Calculated properties

PtAuCuAl (Pmmm) (at 9 GPa) was studied in CHGNet 0.3.0 (machine-learned potential) (remark: doubtful: it relaxed to a cell whose proportions differ from the given one's by over 8%), where its V/N equals 14.1 A^3/atom.
Within HSE06@PBE, SnSiGeO6 (P1) (under biaxial strain of -3% in the (001) plane) is found to have a calculated smallest direct gap of 5.068 eV.